Computed values

Formula  Space group  System  Functional  Remark  Result
diamond (C)  -  Os_C, net magnetization 1 μB (q = +1), 0 μB (q = 0)  HSE  -  mass-weighted displacement ΔQ between the charge states (+1/0) 0.21 amu^½ Å; largest displacement of an atom between the charge states (+1/0) 0.01 Å
YPd2Si2  I4/mmm, No. 139  r2SCAN-relaxed structure  HSE06 + Boltzmann transport with a constant mean free path  the same calculation in r2SCAN missed its lab check  apparent carrier density from the size of the mean Hall coefficient at 295 K 11.5 ×10²² cm⁻³; Hall mobility at 295 K per nm of mean free path 0.479 cm²/(V s)
vapor-phase elimination of atomic H from BHCl2 to give BCl2  -  -  ωB97M-V//ωB97X-D3(BJ)  not checked against measurements  bond dissociation energy at 0 K 4.51 eV
amorphous HfO2 film on amorphous InGaZnO4  -  Ga atom (bonded to 4 O at 1.82 to 1.88 Å; 2.7 Å from the defect's centre; 5.8 Å into the amorphous InGaZnO4 from the interface) at an O vacancy (charge +2; 6.5 Å into the amorphous InGaZnO4 from the interface) in a stack  r2SCAN ΔSCF on HSE06 geometries  atoms' shifts narrowly missed their lab check; one small model of the interface  core-level Ga 2p binding-energy shift (relative to the mean line inside the amorphous InGaZnO4 without the defect) 0.78 eV
gas-phase reaction P(NEtMe)3 → P(NHMe)(NEtMe)2 + C2H4  -  -  transition-state theory on ωB97M(2)//PBE0-D3(BJ)  not checked against measurements  log10 of the high-pressure rate constant in s⁻¹ (200 °C) -17.5; log10 of the high-pressure rate constant in s⁻¹ (300 °C) -12.2; log10 of the high-pressure rate constant in s⁻¹ (400 °C) -8.4
In-Ga-O in the amorphous phase (In:Ga at. ratio 1:2)  -  O atom (bonded to 2 In and 1 Ga; 3.60 Å from the defect) at an O vacancy (charge 0; the missing O was bonded to 2 In and 2 Ga; nearest metals Ga at 1.5 Å, In at 1.9 Å, In at 2.3 Å, Ga at 2.5 Å and Ga at 3.4 Å)  HSE06 on r2SCAN geometries  such values missed their lab check; a learned potential made the glass  quadrupole coupling C_Q of ¹⁷O 4.16 MHz
SiF2N(CH3)2* → N(CH3)2* + SiF2* on the Si-terminated C49-TiSi2(021) surface (a < c < b)  -  -  r2SCAN+rVV10//rev-vdW-DF2  not checked against measurements  reaction energy (each species adsorbed separately) -0.31 eV
4H-SiC  -  Ti_Si–S_C, 4H polytype, charge 0, C3v symmetry, atom: the defect's S, with 3 Si and 1 Ti as neighbours  PBEsol at r2SCAN's lattice  -  single-atom (Einstein) wavenumber (stiffest axis, with all other atoms held) 394 cm-1
HfI4 adsorbed on the α-quartz SiO2 (0001) surface (9.7 geminal silanols nm⁻²)  -  molecular adsorption, coverage 0.70 nm⁻²  r2SCAN+rVV10  -  deformation energy of the surface 0.31 eV; deformation energy of the adsorbate 0.43 eV; interaction energy of the deformed adsorbate and surface -1.69 eV; nonlocal dispersion term of the adsorption energy -0.55 eV; zero-point energy change on adsorption 0.01 eV; highest harmonic wavenumber of the adsorbate 205 cm-1
hydroxylated (-111) surface of monoclinic HfO2 with 2.3 terminal OH/nm² and 2.3 bridging OH/nm²  -  band of the bend of OH bonded to two Hf (the highest in wavenumber of 4 such; one mode per cell) at the reacting site after the step O-H* + Hf(OMe)4 → O-Hf(OMe)3* + MeOH, simulation cell of 1.3 nm²  rev-vdW-DF2  such values missed their lab check in r2SCAN+rVV10; the product may have lower forms  harmonic wavenumber 1021 cm-1
hydroxylated α-Al2O3(0001), with 15.3 bridging OH per nm²  -  band of the C-C stretch of CH bonded to two C and Hf (mixed with the bend of CH bonded to two C and Hf; the 2nd highest in wavenumber of 4 such; 2 modes per cell) at the reacting site after the step O-H* + Hf(MeCp)2Me(OMe) → O-Hf(MeCp)2(OMe)* + CH4, 1.4 nm² cell  r2SCAN+rVV10  such values missed their lab check in r2SCAN+rVV10; the product may have lower forms  harmonic wavenumber of the band's lowest mode 1391 cm-1; harmonic wavenumber of the band's highest mode 1418 cm-1
LiPd2Sn  Fm-3m, No. 225  r2SCAN-relaxed structure  r2SCAN + SOC + Boltzmann transport with a constant mean free path  not checked against measurements; the lattice has imaginary phonons at 295 K in one or more functionals  transverse orbital magnetoresistance Δρ/ρ (averaged over three axes, with field times mean free path at 100 T nm) 0.75 %; transverse orbital magnetoresistance Δρ/ρ (averaged over three axes, with field times mean free path at 1000 T nm) 21 %; longitudinal orbital magnetoresistance Δρ/ρ (averaged over three axes, with field times mean free path at 100 T nm) 0.13 %; longitudinal orbital magnetoresistance Δρ/ρ (averaged over three axes, with field times mean free path at 1000 T nm) 4.4 %
gas-phase dissociative electron attachment e⁻ + MeOH → OCH3 + H⁻  -  parent molecule: methanol  ωB97M-V//ωB97X-D3(BJ)  not checked against measurements  thermochemical threshold energy at 0 K 3.58 eV
reaction Ti(CH3C(CH3)O)* → Ti* + CH3C(CH3)O* on Al-terminated γ-TiAl(110)  -  -  rev-vdW-DF2  this method missed its lab check  activation barrier from the adsorbed reactant 1.69 eV
Ge-I  -  Cu_i, at the measured lattice, charge +1, atom: Ge with 4 Ge at 2.45 to 2.49 Å and 1 Cu at 2.53 Å, 2.5 Å from the defect  r2SCAN ΔSCF  such values missed their lab check; one k-point can split like atoms by about 0.3 eV  core-level Ge 2p binding-energy shift (relative to the perfect crystal) 0.32 eV; initial-state part of the Ge 2p shift (relative to the perfect crystal) 0.35 eV; final-state (screening) part of the Ge 2p shift (relative to the perfect crystal) -0.03 eV
the reaction SiHF2* → SiHF* + F* on Si-terminated TaSi2(10-12)  -  -  RPBE//rev-vdW-DF2  the surface itself rearranges  activation barrier from the adsorbed reactant 0.32 eV